First-principles data

With r²SCAN+U, we obtain for B<sub>2</sub>CrH<sub>2</sub>LiO<sub>6</sub> (space group C2/c, monoclinic) an E<sub>f</sub> of -2.17 eV/atom.
With a learned potential, on a structure that the potential relaxed and DFT didn't, we obtain for AsCu<sub>3</sub>Mn<sub>2</sub>O<sub>6</sub> (space group C2/m, monoclinic) a MLIP-relaxed volume (no DFT relaxation) of 11.80 Å³ per atom, a ΔE<sub>f</sub> with both energy and relaxation from an ML potential instead of DFT of -1.394 eV/atom and a ML-potential decomposition energy (negative if stable, structure relaxed by the potential and not by DFT) of 13 meV/atom.
With DFT-r2SCAN, we obtain for TaN2 (space group Cmcm) a net spin moment of 0.00 μ_B/atom.
Calculations on AuFe<sub>3</sub> (space group Pm-3n, cubic) with DFT-r2SCAN yield a bulk modulus K of 161 GPa.
Calculations on Si<sub>2</sub>Tl<sub>5</sub> (space group I4/mmm, tetragonal) with DFT-r2SCAN yield an E<sub>f</sub> of 0.26 eV/atom.
With r²SCAN+rVV10, we obtain for FeTa2Te6 (space group C2/m) (no spin) an E<sub>f</sub> of -0.23 eV/atom.
With r²SCAN+rVV10, we obtain for HfN<sub>5</sub>PZn<sub>3</sub> (space group Pmmn, orthorhombic) an average volume per atom of 12.0 Å³ per atom.
Calculations on FeHfSi<sub>3</sub> (space group P-6m2, hexagonal) with DFT-r2SCAN yield an E<sub>f</sub> of -0.41 eV/atom.